{"formula": "the first transition state in the aqueous cleavage of the Ga-As bond of Ga(OH)2(H2O)-AsH2 (a cluster model of GaAs) by acetic acid", "case": "3 further explicit waters, etchant at 1 mol/L, a path on which the metal first binds the new group; at this point: Ga-O forms and H transfer", "xc": "B3LYP-D4/C-PCM", "gallium–arsenic separation along the bond to the leaving group [angstrom]": 2.429, "imaginary-mode frequency ν_i (magnitude) [cm⁻¹]": 521, "gallium–oxygen separation along the forming bond [angstrom]": 2.317, "∠(forming bond, bond to LG) [degrees]": 90}